Task: estimate the GFN1-xTB (tight binding) result for B5N4Sb (Imm2).
Answer: atomic volume 7.9 A^3/atom

Q: What does MACE-MPA-0 (machine-learned potential) give for ScNbCo4 (F-43m)?
A: The atomic volume is 13.2 A^3/atom.

Q: What does HSE06+BSE give for cristobalite-type GeO2 (P4_12_12) (under biaxial strain of +0.8% in the (100) plane)?
A: The E_b (lowest direct exciton) is 1.014 eV and the refractive index at 589 nm including excitonic effects is 1.738.
Experimentally, unstrained GeO2 (amorphous) has a refractive index of 1.616 (at 589 nm).

Q: What does r2SCAN meta-GGA give for AlScPAs (I4_1md)?
A: The atomic volume is 18.7 A^3/atom.